1. CH3Cl in Cmc2_1, No. 36, under 3 GPa: rVV10 mean atomic volume 9.6 Å^3/atom
2. BF2 in P2_1/c, No. 14, under 1 GPa: PBE0 theoretical band gap Eg 7.57 eV
3. BaCaPd in P2_1/m, No. 11: LDA formation energy per atom -0.48 eV atom⁻¹
4. Mg6SeO5 in P31m, No. 157: r2SCAN-L mean atomic volume 13.4 Å^3/atom